We ran SevenNet-0 (machine-learned potential) on FeIr3Ga2 [No. 123] (remark: without LO-TO splitting) and found that its highest zone-center phonon frequency is 232 cm-1.

When BaMg5Ga2 [Immm] is calculated with SevenNet-0 (machine-learned potential) (remark: without LO-TO splitting), the highest zone-center phonon frequency is 220 cm-1.

We ran HSE06 on Cd2Ga3AlIn2 [No. 12] (remark: without LO-TO splitting) and found that its highest zone-center phonon frequency is 185 cm-1.

We ran PET-MAD-S 1.6+D3(BJ) (machine-learned potential) on oxammite (C2H10N2O5) (at a pressure of 8 GPa) (remark: without LO-TO splitting) and found that its highest zone-center phonon frequency is 3311 cm-1.

We ran PET-MAD-S 1.6 (machine-learned potential) on Ti6N6TeS2 [No. 162] (remark: without LO-TO splitting) and found that its highest zone-center phonon frequency is 625 cm-1.

We ran MACE-MPA-0 (machine-learned potential) on SnSi3Te8 [C2] (remark: without LO-TO splitting) and found that its highest zone-center phonon frequency is 329 cm-1.

We ran MACE-MPA-0 (machine-learned potential) on VAg3 [No. 139] (remark: not the ground state; without LO-TO splitting) and found that its highest zone-center phonon frequency is 175 cm-1.

When AsFBr2 [Cm] is calculated with rev-vdW-DF2 (remark: without LO-TO splitting), the highest zone-center phonon frequency is 510 cm-1.